Calculations on the (001) surface of CaIrIn4 (Pmma) (14.9 Å film) with HSEsol (remark: doubtful) yield a DOS near EF (about ±0.2 eV) of 0.443 states/eV per atom.